First-principles data

According to PET-OMat-S (machine-learned potential), RuPt (P-6m2) has a formation enthalpy of 0.1 eV/atom.
According to r²SCAN, HfVAl6 (#123) has a ρ(300 K) of 19 micro-ohm cm.
According to WC, W2IrCo (#47) has a volume of 14 Å³ per atom.
At the PBEsol+SOC level, Fe4Al3Ge (#229) shows a mean density of states in a window of roughly ±0.4 eV centred on EF of 1.044 states/eV per atom, a highest spin moment of any atom of 0.438 Bohr magnetons, a max. abs. orbital moment on a single atom of 0.025 Bohr magnetons and a mixing enthalpy with respect to Pm-3m FeAl and Pm-3m FeGe of -46.27 meV atom⁻¹.
At the r²SCAN level, Be2Sn2P3Sb (#5) shows an electron effective mass m* of 0.34 m₀.
At the AM05 level, ZrAgGa (#12) (remark: doubtful: it includes the strain energy of another functional's geometry) shows a formation enthalpy of -0.4 eV/atom.
According to RS-DDH, Mg2HgZnTe4 (Pmm2) has a theoretical bandgap of 1.9 eV.
According to r²SCAN, PbGeSi4 (#44) has an incompressibility of 74 GPa.
According to PET-OMAD-S (machine-learned potential), HgPb3Se3Te (#160) (at p = 4 GPa) has a lowest optical-branch frequency at the BZ center (negative for an imaginary mode) of 25.78 cm-1.
At the r²SCAN level, Zr2TaCN (#5) (lattice fixed to that of Zr2VCN) shows an average nearest-neighbor distance of 2.160 Å and a Ta-site bond length averaged over the 4 nearest neighbours of 2.163 Å.
At the DD-r2SCANH level, MgCdGe2As4 (#82) (at p = 2 GPa) shows a theoretical min. direct gap of 1.301 eV.
According to PBEsol, tungsten triselenide (#204) (-3% equibiaxial strain in (001)) has a lowest optical-branch frequency at the BZ center (negative for an imaginary mode) of 89.54 cm-1.
According to PET-OMat-S (machine-learned potential), Fe5Pt (#65) (remark: without LO-TO splitting) has a highest phonon wavenumber at q = 0 (without LO–TO splitting) of 278 cm-1.
According to PBEsol, Ga3AlN4 (#121) has a volume of 11 Å³ per atom.
At the SevenNet-0 (machine-learned potential) level, Hf4ZnCu (#123) shows a volume of 19 Å³ per atom.
At the PBEsol level, Sc3Pb (Pm-3m) shows an elastic tensor component C44 of 34.56 GPa, a νH of 0.315, a speed of sound (longitudinal, polycrystalline) of 4.023 km s⁻¹, a S-wave velocity of the polycrystalline material of 2.091 km s⁻¹ and an elastic-constant Debye temperature TD of 246.2 K.
According to r²SCAN, InGa2B2As5 (R3m) has a D_calc of 5.363 g/cm³, an average nearest-neighbor distance of 2.252 Å, a length of lattice vector a of 3.822 Å, a cell length c of 47.76 Å and an average distance from the As site to the atoms in its nearest-neighbour shell of 2.302 Å.
According to vdW-DF-cx, Pt3IrSi2 (#8) has a volume of 15 Å³ per atom.
At the MS-B86bl level, TaVSn2 (#107) (at p = 3 GPa) shows a volume of 20 Å³ per atom.
At the TPSS level, Co3Ge (#221) shows a net magnetization of 0.8 μB per atom.
At the PBEsol level, Cs2K2Mg4SbAs3 (#107) (remark: doubtful) shows a static k value of 13.
At the PET-OMat-S (machine-learned potential) level, AgCdScSe3 (Cm) shows an isotropic shear modulus μ (Hill approximation) of 8.78 GPa, a VRH-averaged elastic modulus E of 24.75 GPa, a νH of 0.410, a speed of sound (longitudinal, polycrystalline) of 3.451 km s⁻¹, a S-wave velocity of the polycrystalline material of 1.349 km s⁻¹ and an elastic-constant Debye temperature TD of 148.5 K.
At the LDA level, HfPd2Si2 (I4/mmm) shows a mean density of states in a window of roughly ±0.2 eV centred on EF of 0.491 states/eV per atom.
According to HSE06, CsRb2InCl6 (#146) (remark: without LO-TO splitting) has a highest phonon wavenumber at q = 0 (without LO–TO splitting) of 266 cm-1.